Calculated properties

r2SCAN gives orthorhombic LaRhO$_3$ a relative coherence contribution to the lattice thermal conductivity at 300 K (r2SCAN) of 6 %, a mean fractional phonon linewidth ⟨Γ/ω⟩ at T = 300 K from r²SCAN of 2.1 %, a highest principal lattice thermal conductivity (LTC) at 300 K from an r2SCAN phonon BTE calculation of 6.41 W m⁻¹ K⁻¹, a phonon mean free path at 50% cumulative lattice thermal conductivity at 300 K (BTE, r2SCAN) of 30.5 nm, an isotropic average of the lattice thermal conductivity tensor at 300 K without isotopic disorder (phonon Boltzmann equation, r2SCAN meta-GGA) of 6.16 W m⁻¹ K⁻¹ and a fractional four-phonon contribution to the inverse lifetime of heat-carrying phonons at 300 K from Boltzmann transport theory at the r2SCAN level of 7 %.